Calculations on CHNH* → HCN* + H* on Ru(10-15) with rev-vdW-DF2 yield a breaking N-H bond distance at the TS of 1.39 Å, a ν_imag of the transition state (magnitude, slab frozen) of 1151 1/cm, a net Bader charge of the adsorbate at the transition state of -0.79 e and a ΔZPE‡ (forward) of -0.15 eV.